When the (110) surface of chalcopyrite AgGaS₂ in I-42d is calculated with the study of adsorption in HSE06+D4 (starting from r2SCAN's structures), the energy of adsorption of CO from the D4-corrected HSE06 hybrid functional is -0.39 eV.
When the (100) surface of intermetallic Rh₃CuZn₄ in I4/mmm is calculated with the study of adsorption in HSE06+D4 (starting from r2SCAN's structures), the energy of adsorption of CO from the D4-corrected HSE06 hybrid functional is -2.26 eV.
When the (111) surface of magnesium scandium telluride (MgSc₂Te₄) in Fd-3m is calculated with the study of adsorption in HSE06+D4 (starting from r2SCAN+rVV10's structures), the energy of adsorption of CO from the D4-corrected HSE06 hybrid functional is -0.84 eV.
When the (30-1) surface of Cd2Si2AsP3 in C2 (slab: large) is calculated with the study of adsorption in HSE06+D4 (starting from r2SCAN's structures), the energy of adsorption of CO from the D4-corrected HSE06 hybrid functional is -0.47 eV.
When the (010) surface of Ag₂ZnSiSeS₃ in Cm is calculated with the study of adsorption in HSE06+D4 (starting from r2SCAN's structures), the energy of adsorption of CO from the D4-corrected HSE06 hybrid functional is -0.54 eV.
When the (101) surface of palladium lead arsenide (Pd₄PbAs₃) in Imm2 is calculated with the study of adsorption in HSE06+D4 (starting from r2SCAN's structures), the energy of adsorption of CO from the D4-corrected HSE06 hybrid functional is -0.76 eV.
We ran the study of adsorption in HSE06+D4 (starting from r2SCAN+rVV10's structures) on the (100) surface of Ag2ZnSnTe4 in I-4 and found that its energy of adsorption of CO from the D4-corrected HSE06 hybrid functional is -0.45 eV.
When the (110) surface of magnesium indium telluride (MgIn₂Te₄) in I-4 is calculated with the study of adsorption in HSE06+D4 (starting from r2SCAN+rVV10's structures), the energy of adsorption of CO from the D4-corrected HSE06 hybrid functional is -0.55 eV.